First-principles data

## C10H6Cl4O2P2 [P21]
r²SCAN+rVV10 results
stiffness coefficient c11: 16.0 GPa
stiffness coefficient c12: 9.9 GPa
stiffness coefficient c13: 7.9 GPa
stiffness coefficient c22: 19.5 GPa
stiffness coefficient c23: 7.5 GPa
stiffness coefficient c33: 16.8 GPa

## LiTiSi2O6 [C2/c]
r²SCAN+U results
stiffness coefficient c46: 2.8 GPa

## Al1 Cr4 Te8 [F-43m, no. 216]
r²SCAN+rVV10 results
stiffness coefficient c11: 63.5 GPa
stiffness coefficient c12: 33.8 GPa
stiffness coefficient c44: 15.3 GPa

## Ag1 Hf3 Mn2 [P4/mmm, no. 123]
r2SCAN meta-GGA results
stiffness coefficient c11: 276 GPa
stiffness coefficient c12: 72.6 GPa
stiffness coefficient c13: 103 GPa
stiffness coefficient c33: 194 GPa
stiffness coefficient c44: 53.9 GPa
stiffness coefficient c66: 51.4 GPa

## Ba1 Cu4 S4 [I4/m, no. 87]
r2SCAN meta-GGA results
stiffness coefficient c16: -10.8 GPa

## Cu1 Pd1 Sr2 [R3m, no. 160]
r²SCAN+rVV10 results
stiffness coefficient c11: 64.7 GPa
stiffness coefficient c12: 30.7 GPa
stiffness coefficient c13: 11.0 GPa
stiffness coefficient c33: 34.0 GPa
stiffness coefficient c44: 6.0 GPa
stiffness coefficient c14: 2.3 GPa

## Fe4 Nb1 Ti1 [P-3m1, no. 164]
r2SCAN meta-GGA results
stiffness coefficient c11: 296 GPa
stiffness coefficient c12: 93.9 GPa
stiffness coefficient c13: 80.8 GPa
stiffness coefficient c33: 285 GPa
stiffness coefficient c44: 75.7 GPa
stiffness coefficient c14: 1.0 GPa

## Al3 Ge1 Ir1 Si1 Y3 [P-6, no. 174]
r2SCAN meta-GGA results
stiffness coefficient c11: 176 GPa
stiffness coefficient c12: 53.8 GPa
stiffness coefficient c13: 67.5 GPa
stiffness coefficient c33: 218 GPa
stiffness coefficient c44: 104 GPa